PBEsol run on Al5SiS4 in I4/m finished: computed VBM–CBM gap = 0.00 eV
PBEsol run on PdIn5 in P4/mmm, +0.75% uniaxial strain along [110] finished: computed VBM–CBM gap = 0.00 eV
HSE12 run on Ta6CrMo5 in Immm, +3% biaxial strain in the (010) plane finished: computed VBM–CBM gap = 0.00 eV
LDA run on carbon diselenide (CSe2) in Pa-3 finished: computed VBM–CBM gap = 1.97 eV